r²SCAN gives CuRbSe<sub>3</sub>Zr (space group Cmcm) an E<sub>f</sub> of -1.33 eV per atom.

RPBE predicts that 2-MnP<sub>4</sub> (space group P-1) has an E<sub>f</sub> of -0.32 eV per atom.

vdW-DF2 predicts that BaF<sub>4</sub>Mn (space group Cmc2<sub>1</sub>) has an E<sub>f</sub> of -3.46 eV per atom.

MACE-MPA-0 (a learned potential that was trained on PBE), at its own relaxed structure and not DFT's gives rock-salt CNb an E<sub>f</sub> of -0.48 eV per atom. As measured, it has a formation enthalpy of -140 kJ/mol (fcc metal sublattice, 298 K).

revTPSS gives orthorhombic As<sub>2</sub>BaZn<sub>2</sub> an E<sub>f</sub> of -0.69 eV per atom.

BLYP predicts that Ba<sub>2</sub>ClCsS<sub>4</sub>Sn (space group P2<sub>1</sub>/c) has an E<sub>f</sub> of -1.63 eV per atom.

r²SCAN predicts that scheelite-type CaMoO<sub>4</sub> has an E<sub>f</sub> of -2.75 eV per atom. As measured, it has a formation enthalpy of -1541.4 kJ/mol, or -2.6626 eV/atom (single crystal, 298 K).

BLYP predicts that Cs2MgGe3Se8 (space group P212121) (remark: it relaxed far from the starting structure) has an E<sub>f</sub> of -0.77 eV per atom.